First-principles data

formula, system, method, shortest Ni-Ni distance within the cluster [Å], shortest distance to a surface Se atom [Å], net Bader charge on the cluster [e], net Hirshfeld spin moment on the cluster [μB], adhesion energy against the free cluster frozen in this shape (positive if bound) [eV]
a 2-atom Ni cluster on monolayer 1T-PtSe2, lowest heaped or upright form, r2SCAN+rVV10, 2.27, 2.19, 0.51, 1.2, 2.67